Computed values

## initially bare TiN(100), with N replaced by 3 Cl at 2.8 per nm², recoil ejection of TiCl2 from the surface, 11.29 eV outward normal kick, whole TiCl2 moiety with shared ligands, anchored by 3 Ti-N and 5 Cl-Ti bonds, Ti 2.69 Å below the highest atom, 0.71 nm² cell, 0 K, 1 trajectory
r2SCAN molecular dynamics results
normal translational energy of TiCl2 at t = 133.52 fs: 2.19 eV
normal translational energy of TiCl2 at t = 161.01 fs: 1.82 eV
normal translational energy of TiCl2 at t = 191.89 fs: 1.39 eV
normal translational energy of TiCl2 at t = 227.66 fs: 1.03 eV
normal translational energy of TiCl2 at t = 269.77 fs: 0.70 eV
normal translational energy of TiCl2 at t = 320.02 fs: 0.51 eV